Calculated properties

| formula | space group | system | method | remark | defect formation energy [eV] |
|---|---|---|---|---|---|
| BaAgZn2 | R-3m | neutral N interstitial, 32-atom cell, from the pure elements | r2SCAN+SOC | - | -0.49 |
| Pb₂SnSeTe₂ | P3m1 | neutral native Te interstitial, 24 atoms per supercell, pure elements as reference | r2SCAN | - | 2.54 |
| Ca₂FeIr₄Ge₃ | P4̄m2 | neutral native Ge interstitial, 30 atoms per supercell, pure elements as reference | r2SCAN | not the ground state; doubtful | 1.96 |
| Sn₄S₃Se₄Te | R3m | neutral Te-on-Sn antisite (next to 3 S and 3 Se), 24 atoms per supercell, pure elements as reference | PBEsol+D3(BJ) | doubtful: it includes the strain energy of another functional's geometry | 1.29 |
| KTlAu₂Te₂ | P3̄m1 | neutral missing Tl atom, 24 atoms per supercell, pure elements as reference | optB88-vdW | doubtful: it includes the strain energy of another functional's geometry | 1.13 |
| TiSn₂TaSe₈ | C2/m | neutral missing Se atom (site 1 of 4), 24 atoms per supercell, pure elements as reference | r2SCAN+SOC | doubtful: it includes the strain energy of another functional's geometry | 1.44 |
| MgTe (magnesium telluride) | R3̄m | neutral missing Te atom, Mg-rich case, periodic cell with 28 atoms | SevenNet-0 (machine-learned potential) | doubtful: it includes the strain energy of another functional's geometry | 1.15 |
| Ti2Al | P63/mmc | neutral Ti vacancy (11-fold site), 36-atom cell, Al-rich | LDA | doubtful: it includes the strain energy of another functional's geometry | 1.60 |
| CaYCu₂Ge₂ | P3̄m1 | neutral Y-on-Cu antisite, 24 atoms per supercell, pure elements as reference | MACE-MPA-0 (machine-learned potential) | doubtful: it relaxed to a cell whose proportions differ from the given one's by over 8% | 0.61 |
| LaYRu₄ | F4̄3m | neutral Ru-on-Y antisite, 24 atoms per supercell, pure elements as reference | rev-vdW-DF2 | doubtful: it includes the strain energy of another functional's geometry | 3.45 |
| La6IrO12 | R-3 | neutral La vacancy, 38-atom cell, from the pure elements | PBEsol | - | 11.65 |
| NiTa₂S₆ | - | neutral missing Ta atom in a sheet, 27 atoms per supercell, pure elements as reference | PET-OMat-S (machine-learned potential) | - | 6.27 |
| Hf4ZnAlN2 | P-6m2 | neutral Al vacancy, 32-atom cell, from the pure elements | PBEsol | - | 3.33 |
| MgY₂S₃ | P3̄m1 | neutral missing S atom (next to 6 Y), 24 atoms per supercell, pure elements as reference | LDA | doubtful: it includes the strain energy of another functional's geometry | 5.11 |
| TaSn₃S₇Se | P3m1 | neutral Se-on-Sn antisite (site 3 of 3), 36 atoms per supercell, pure elements as reference | vdW-DF3-opt2 | doubtful: it includes the strain energy of another functional's geometry | 1.90 |
| K₂PdF₆ (potassium hexafluoropalladate(IV)) | P3̄m1 | neutral missing K atom, 27 atoms per supercell, pure elements as reference | HSE06 | doubtful: it includes the strain energy of another functional's geometry | 7.49 |